HSE predicts that TaV4Mo3 (P4/mmm, #123) has a theoretical energy band gap of 0.00 eV.
r²SCAN gives CaGeTeSe (P2/m, #10) a mean Te–neighbor distance (6 nearest neighbors) of 3.016 Å and a mean Se–neighbor distance (6 nearest neighbors) of 3.015 Å.
AM05 gives IrNi7 (Fm-3m) a formation enthalpy of 0.02 eV atom⁻¹.
DD-RSH-CAM gives Mg2ZnO3 (Immm) (+2.4% shear strain between [010] and [100]) a theoretical E_g (direct) of 6.780 eV.
DFT-LDA gives Zr2AgGa (Pmm2, #25) a D(E) averaged from about 0.2 eV below to about 0.2 eV above E_F of 0.702 states/eV per atom and a mean carrier speed at the Fermi energy of 2.964 10⁵ m/s.
SCAN+rVV10 predicts that Sr3BaS4 (Cmmm, #65) has a volume of 28.6 Å³ per atom.
HSE predicts that RhCuGa2 (I-4m2, #119) (lattice parameters set to CoCuGa2 values) has a lowest Γ-point phonon frequency excluding acoustic modes (imaginary reported as negative) of 113.3 cm-1.
HSE gives Na2BaSrBi2 (P-4m2, #115) a density ρ of 4.646 g/cc, a mean nearest-neighbor separation of 3.405 Å, a lattice parameter a of 5.584 Å, a unit-cell edge length c of 7.896 Å and an average nearest-neighbor distance at the 8-coordinate Bi site of 3.420 Å.
DFT-LDA gives AgTl2AsTe2 (I-4m2, #119) (remark: doubtful: it includes the strain energy of another functional's geometry) a formation enthalpy of 0.03 eV atom⁻¹.
BLYP predicts that strontium nitride fluoride (R-3m, #166) has a formation enthalpy of -2.24 eV atom⁻¹.
rVV10 predicts that Te2PtS6 (C2/m, #12) has a volume of 24.0 Å³ per atom.
r²SCAN predicts that Mg3Mn3Se4Te2 (P3m1, #156) (biaxially strained by +3% in the (0001) plane) (remark: not the ground state) has a volume of 29.1 Å³ per atom.
PET-MAD-S 1.6 (machine-learned potential) predicts that PbWO3 (Pm-3m, #221) has a lowest Γ-point phonon frequency excluding acoustic modes (imaginary reported as negative) of 52.08 cm-1.
HISS gives Y3C (Immm) a volume of 25.9 Å³ per atom.
optB88-vdW gives RuPt3Ni2 (P3m1) (on the lattice of RuCo3Ni2) a magnetic moment of 0.20 Bohr magnetons per atom.
HSE gives CdHg3Te4 (I-42m, #121) (under 1 GPa) a volume of 34.4 Å³ per atom.